Computed values

non-crystalline In–Ga–Zn oxide with [In]:[Ga]:[Zn] = 2:1:3, O atom (neighbours Ga at 1.88 Å (which has 5 O), In at 2.19 Å (6 O), In at 2.22 Å (6 O), In at 2.29 Å (6 O)), defect-free, quenched sample 5, 1 eV broadening, energy scale calibrated to ZnO's measured peak
functional: r2SCAN with half a core hole
remark: not checked against measurements; a learned potential made the glass
peak cross-section of the O K-edge absorption (1st of 3 peaks): 1.08 Mb
peak cross-section of the O K-edge absorption (2nd of 3 peaks): 0.68 Mb
peak cross-section of the O K-edge absorption (3rd of 3 peaks): 1.10 Mb

amorphous InGaZnO4 of low density (5.53 g/cm³), O atom (neighbours Ga at 1.83 Å (which has 4 O), Ga at 1.89 Å (4 O), In at 2.20 Å (6 O)), defect-free, quenched sample 5, 1 eV broadening, energy scale calibrated to ZnO's measured peak
functional: LAK with a full core hole on r2SCAN geometries
remark: not checked against measurements; a learned potential made the glass
peak cross-section of the O K-edge absorption (the only peak): 1.20 Mb